Simulation summary

An O atom (neighbours Zn at 1.94 Å (which has 4 O), Zn at 1.97 Å (4 O), In at 2.17 Å (6 O)) in amorphous InGaZnO_x (In/Ga/Zn molar ratio 1/1/2) (melt-quench model no. 1, without defects, 1 eV smearing, energy calibration from the experimental ZnO peak position) was studied in r²SCAN with a full core hole (remark: not checked against measurements; a learned potential made the glass), where its peak cross-section of the O K-edge absorption (1st of 3 peaks) equals 0.94 Mb, its peak cross-section of the O K-edge absorption (2nd of 3 peaks) equals 0.74 Mb and its peak cross-section of the O K-edge absorption (3rd of 3 peaks) equals 0.43 Mb.
An O atom (neighbours Ga at 1.85 Å (which has 5 O), Ga at 1.86 Å (4 O), Zn at 2.11 Å (5 O)) in InGaZnO4 (amorphous) (melt-quench model no. 3, without defects, 1 eV smearing, energy calibration from the experimental ZnO peak position) was studied in LAK with a full core hole on r²SCAN geometries (remark: not checked against measurements; a learned potential made the glass), where its peak cross-section of the O K-edge absorption (1st of 2 peaks) equals 1.04 Mb and its peak cross-section of the O K-edge absorption (2nd of 2 peaks) equals 1.12 Mb.
Within r²SCAN with half a core hole, an O atom (neighbours In at 2.07 Å (which has 6 O), In at 2.07 Å (5 O), In at 2.11 Å (6 O)) in amorphous oxide of In and Ga in the atomic ratio 3:1 (melt-quench model no. 4, without defects, 1 eV smearing, energy calibration from the experimental ZnO peak position) (remark: not checked against measurements; a learned potential made the glass) is found to have a peak cross-section of the O K-edge absorption (1st of 2 peaks) of 1.18 Mb and a peak cross-section of the O K-edge absorption (2nd of 2 peaks) of 0.94 Mb.
An O atom (neighbours Zn at 2.06 Å (which has 5 O), In at 2.09 Å (5 O), In at 2.12 Å (6 O), In at 2.46 Å (5 O)) in amorphous InGaZnO_x (In/Ga/Zn molar ratio 5/1/3) (melt-quench model no. 3, without defects, 1 eV smearing, energy calibration from the experimental ZnO peak position) was studied in r²SCAN with a full core hole (remark: not checked against measurements; a learned potential made the glass), where its peak cross-section of the O K-edge absorption (1st of 2 peaks) equals 0.92 Mb and its peak cross-section of the O K-edge absorption (2nd of 2 peaks) equals 0.78 Mb.
An O atom (neighbours Ga at 1.83 Å (which has 4 O), Ga at 1.85 Å (4 O), Ga at 2.05 Å (6 O)) in amorphous In-Ga-Zn oxide (In:Ga:Zn = 1:3:6) (defect-free, quenched sample 3, 1 eV broadening, energy scale calibrated to ZnO's measured peak) was studied in r²SCAN with a full core hole (remark: not checked against measurements; a learned potential made the glass), where its peak cross-section of the O K-edge absorption (1st of 3 peaks) equals 1.15 Mb, its peak cross-section of the O K-edge absorption (2nd of 3 peaks) equals 0.96 Mb and its peak cross-section of the O K-edge absorption (3rd of 3 peaks) equals 0.32 Mb.
An O atom (neighbours Zn at 1.93 Å (which has 4 O), Zn at 1.96 Å (4 O), Zn at 2.00 Å (4 O), In at 2.26 Å (6 O)) in amorphous oxide of In and Zn in the atomic ratio 1:3 (melt-quench model no. 3, without defects, 1 eV smearing, energy calibration from the experimental ZnO peak position) was studied in r²SCAN with half a core hole (remark: not checked against measurements; a learned potential made the glass), where its peak cross-section of the O K-edge absorption (1st of 3 peaks) equals 1.14 Mb, its peak cross-section of the O K-edge absorption (2nd of 3 peaks) equals 0.97 Mb and its peak cross-section of the O K-edge absorption (3rd of 3 peaks) equals 0.80 Mb.
An O atom (of a hydroxyl; neighbours In at 2.24 Å (which has 5 O), In at 2.29 Å (6 O), In at 2.34 Å (6 O); H at 0.974 Å; 0.97 Å from the defect) at interstitial H (charge +1; as a hydroxyl; nearest metals In at 2.6 Å, In at 2.7 Å, In at 2.8 Å, Ga at 3.0 Å and In at 3.2 Å) in amorphous InGaZnO_x (In/Ga/Zn molar ratio 10/1/1) (1 eV smearing, energy calibration from the experimental ZnO peak position) was studied in LAK with a full core hole on r²SCAN geometries (remark: not checked against measurements; a learned potential made the glass), where its peak cross-section of the O K-edge absorption (1st of 2 peaks) equals 1.85 Mb and its peak cross-section of the O K-edge absorption (2nd of 2 peaks) equals 0.62 Mb.
Within r²SCAN with half a core hole, an O atom (of a hydroxyl; neighbours In at 2.18 Å (which has 6 O), In at 2.23 Å (5 O), In at 2.36 Å (6 O); H at 0.984 Å; 0.98 Å from the defect) at interstitial H (charge +1; as a hydroxyl; nearest metals In at 2.5 Å, In at 2.6 Å, In at 2.9 Å, In at 3.1 Å and In at 3.3 Å) in In2O3 (amorphous) (1 eV smearing, energy calibration from the experimental ZnO peak position) (remark: not checked against measurements; a learned potential made the glass; the structure isn't a minimum in HSE06) is found to have a peak cross-section of the O K-edge absorption (1st of 2 peaks) of 0.93 Mb and a peak cross-section of the O K-edge absorption (2nd of 2 peaks) of 1.57 Mb.
Within r²SCAN with half a core hole, an O atom (of a hydroxyl; neighbours Ga at 1.90 Å (which has 4 O), Ga at 1.97 Å (5 O); H at 0.971 Å; 0.97 Å from the defect) at interstitial H (charge +1; as a hydroxyl; nearest metals Ga at 2.4 Å, Ga at 2.4 Å, Zn at 2.4 Å, Ga at 2.7 Å and Zn at 2.8 Å) in amorphous InGaZnO_x (In/Ga/Zn molar ratio 1/2/1) (1 eV smearing, energy calibration from the experimental ZnO peak position) (remark: not checked against measurements; a learned potential made the glass) is found to have a peak cross-section of the O K-edge absorption (the only peak) of 1.36 Mb.
An O atom (neighbours In at 2.05 Å (which has 5 O), In at 2.09 Å (6 O), In at 2.09 Å (6 O)) in amorphous oxide of In and Ga in the atomic ratio 1:1 (quenched configuration 2, free of defects, after an energy-lowering rearrangement, broadening width 1 eV, measured ZnO peak used as the energy calibration standard) was studied in r²SCAN with half a core hole (remark: not checked against measurements; a learned potential made the glass), where its peak cross-section of the O K-edge absorption (1st of 3 peaks) equals 0.94 Mb, its peak cross-section of the O K-edge absorption (2nd of 3 peaks) equals 0.92 Mb and its peak cross-section of the O K-edge absorption (3rd of 3 peaks) equals 0.96 Mb.
An O atom (neighbours Zn at 1.87 Å (which has 4 O), Zn at 2.00 Å (4 O), In at 2.23 Å (5 O), In at 2.40 Å (6 O)) in amorphous oxide of In and Zn in the atomic ratio 1:1 (melt-quench model no. 1, without defects, 1 eV smearing, energy calibration from the experimental ZnO peak position) was studied in LAK with a full core hole on r²SCAN geometries (remark: not checked against measurements; a learned potential made the glass), where its peak cross-section of the O K-edge absorption (1st of 5 peaks) equals 0.89 Mb, its peak cross-section of the O K-edge absorption (2nd of 5 peaks) equals 0.88 Mb, its peak cross-section of the O K-edge absorption (3rd of 5 peaks) equals 0.82 Mb, its peak cross-section of the O K-edge absorption (4th of 5 peaks) equals 0.43 Mb and its peak cross-section of the O K-edge absorption (5th of 5 peaks) equals 0.47 Mb.
An O atom (neighbours Ga at 1.84 Å (which has 4 O), Ga at 1.86 Å (4 O), Ga at 1.91 Å (5 O)) in Ga2O3 (amorphous) (melt-quench model no. 1, without defects, 1 eV smearing, energy calibration from the experimental ZnO peak position) was studied in LAK with a full core hole on r²SCAN geometries (remark: not checked against measurements; a learned potential made the glass), where its peak cross-section of the O K-edge absorption (1st of 2 peaks) equals 0.98 Mb and its peak cross-section of the O K-edge absorption (2nd of 2 peaks) equals 1.09 Mb.
An O atom (neighbours Ga at 1.87 Å (which has 4 O), Zn at 1.99 Å (4 O), In at 2.14 Å (6 O), In at 2.54 Å (6 O)) in amorphous InGaZnO_x (In/Ga/Zn molar ratio 3/1/1) (melt-quench model no. 3, without defects, 1 eV smearing, energy calibration from the experimental ZnO peak position) was studied in LAK with a full core hole on r²SCAN geometries (remark: not checked against measurements; a learned potential made the glass), where its peak cross-section of the O K-edge absorption (1st of 4 peaks) equals 1.08 Mb, its peak cross-section of the O K-edge absorption (2nd of 4 peaks) equals 0.80 Mb, its peak cross-section of the O K-edge absorption (3rd of 4 peaks) equals 0.78 Mb and its peak cross-section of the O K-edge absorption (4th of 4 peaks) equals 0.52 Mb.
An O atom (neighbours Zn at 1.97 Å (which has 5 O), In at 2.04 Å (6 O), In at 2.15 Å (5 O), Zn at 2.41 Å (5 O)) in amorphous In-Ga-Zn oxide (In:Ga:Zn = 5:1:6) (defect-free, quenched sample 4, 1 eV broadening, energy scale calibrated to ZnO's measured peak) was studied in LAK with a full core hole on r²SCAN geometries (remark: not checked against measurements; a learned potential made the glass), where its peak cross-section of the O K-edge absorption (1st of 4 peaks) equals 0.81 Mb, its peak cross-section of the O K-edge absorption (2nd of 4 peaks) equals 0.74 Mb, its peak cross-section of the O K-edge absorption (3rd of 4 peaks) equals 0.67 Mb and its peak cross-section of the O K-edge absorption (4th of 4 peaks) equals 0.41 Mb.
Within LAK with a full core hole on r²SCAN geometries, an O atom (neighbours Ga at 1.85 Å (which has 4 O), In at 2.15 Å (6 O), In at 2.20 Å (5 O), In at 2.54 Å (6 O)) in amorphous InGaZnO_x (In/Ga/Zn molar ratio 4/1/1) (melt-quench model no. 1, without defects, 1 eV smearing, energy calibration from the experimental ZnO peak position) (remark: not checked against measurements; a learned potential made the glass) is found to have a peak cross-section of the O K-edge absorption (1st of 2 peaks) of 0.83 Mb and a peak cross-section of the O K-edge absorption (2nd of 2 peaks) of 0.94 Mb.
Within r²SCAN with a full core hole, an O atom (of a hydroxyl; neighbours In at 2.17 Å (which has 5 O), In at 2.29 Å (6 O), In at 2.37 Å (6 O); H at 0.986 Å; 0.99 Å from the defect) at interstitial H (charge +1; as a hydroxyl; nearest metals In at 2.5 Å, Ga at 2.7 Å, In at 2.7 Å, In at 2.8 Å and In at 3.1 Å) in amorphous In-Ga-Zn oxide (In:Ga:Zn = 2:1:1) (1 eV broadening, energy scale calibrated to ZnO's measured peak) (remark: not checked against measurements; a learned potential made the glass) is found to have a peak cross-section of the O K-edge absorption (1st of 2 peaks) of 1.24 Mb and a peak cross-section of the O K-edge absorption (2nd of 2 peaks) of 0.35 Mb.
An O atom (neighbours Ga at 1.81 Å (which has 4 O), Ga at 1.85 Å (4 O), Zn at 1.95 Å (4 O)) in amorphous In-Ga-Zn oxide (In:Ga:Zn = 2:1:2) (defect-free, quenched sample 1, 1 eV broadening, energy scale calibrated to ZnO's measured peak) was studied in r²SCAN with a full core hole (remark: not checked against measurements; a learned potential made the glass), where its peak cross-section of the O K-edge absorption (1st of 3 peaks) equals 1.04 Mb, its peak cross-section of the O K-edge absorption (2nd of 3 peaks) equals 1.00 Mb and its peak cross-section of the O K-edge absorption (3rd of 3 peaks) equals 0.48 Mb.
Within LAK with a full core hole on r²SCAN geometries, an O atom (of a hydroxyl; neighbours Ga at 1.91 Å (which has 5 O), Zn at 2.08 Å (5 O); H at 0.971 Å; 0.97 Å from the defect) at interstitial H (charge +1; as a hydroxyl; nearest metals Ga at 2.4 Å, Zn at 2.5 Å, Ga at 2.5 Å, Ga at 2.8 Å and In at 2.9 Å) in amorphous InGaZnO_x (In/Ga/Zn molar ratio 2/2/1) (1 eV smearing, energy calibration from the experimental ZnO peak position) (remark: not checked against measurements; a learned potential made the glass; includes a lasting rearrangement of the glass) is found to have a peak cross-section of the O K-edge absorption (1st of 2 peaks) of 1.63 Mb and a peak cross-section of the O K-edge absorption (2nd of 2 peaks) of 0.69 Mb.
An O atom (neighbours Zn at 1.97 Å (which has 3 O), Zn at 2.00 Å (4 O), Zn at 2.09 Å (4 O), In at 2.10 Å (5 O); 2.43 Å from the defect) at an O vacancy (charge 0; the missing O was bonded to 2 In and 2 Zn; nearest metals Zn at 1.7 Å, In at 2.0 Å, Zn at 2.3 Å, In at 2.5 Å and In at 3.2 Å) in amorphous InGaZnO_x (In/Ga/Zn molar ratio 3/1/2) (1 eV smearing, energy calibration from the experimental ZnO peak position) was studied in LAK with a full core hole on r²SCAN geometries (remark: not checked against measurements; a learned potential made the glass; it may ionize in a larger cell), where its peak cross-section of the O K-edge absorption (1st of 3 peaks) equals 0.90 Mb, its peak cross-section of the O K-edge absorption (2nd of 3 peaks) equals 0.54 Mb and its peak cross-section of the O K-edge absorption (3rd of 3 peaks) equals 0.48 Mb.
An O atom (neighbours Ga at 1.86 Å (which has 4 O), Ga at 1.88 Å (4 O), Ga at 1.89 Å (4 O)) in amorphous InGaZnO_x (In/Ga/Zn molar ratio 1/3/2) (melt-quench model no. 4, without defects, 1 eV smearing, energy calibration from the experimental ZnO peak position) was studied in LAK with a full core hole on r²SCAN geometries (remark: not checked against measurements; a learned potential made the glass), where its peak cross-section of the O K-edge absorption (1st of 2 peaks) equals 1.11 Mb and its peak cross-section of the O K-edge absorption (2nd of 2 peaks) equals 1.32 Mb.